DFT (r2SCAN) run on AgPd₂Se₄ (Fd3̄m, no. 227) finished: electric field gradient Vzz at Ag = 0.00 ×10²¹ V/m², electric field gradient Vzz at Se = -2.20 ×10²¹ V/m², EFG asymmetry parameter η at the Se site = 0.00
r2SCAN+rVV10 run on Co₂VS₃ (P2₁/m, no. 11) finished: electric field gradient Vzz at V = -0.69 ×10²¹ V/m², EFG asymmetry parameter η at the V site = 0.26, V quadrupolar coupling constant CQ (absolute value) = 0.863 MHz, V NQR frequency ν_NQR (highest line) = 0.184 MHz
r2SCAN+rVV10 run on BaCdPoO (P63mc) finished: electric field gradient Vzz at Ba = 15.7 ×10²¹ V/m², EFG asymmetry parameter η at the Ba site = 0.00, Ba quadrupolar coupling constant CQ (absolute value) = 89.5 MHz, Ba NQR frequency ν_NQR (highest line) = 44.8 MHz, electric field gradient Vzz at Cd = -11.1 ×10²¹ V/m², EFG asymmetry parameter η at the Cd site = 0.00
DFT (r2SCAN) run on SrPt₂In₂ (C2/m, no. 12) finished: electric field gradient Vzz at Sr = -9.13 ×10²¹ V/m², EFG asymmetry parameter η at the Sr site = 0.84, Sr quadrupolar coupling constant CQ (absolute value) = 67.3 MHz, Sr NQR frequency ν_NQR (highest line) = 10.5 MHz, electric field gradient Vzz at In = -8.74 ×10²¹ V/m², EFG asymmetry parameter η at the In site = 0.28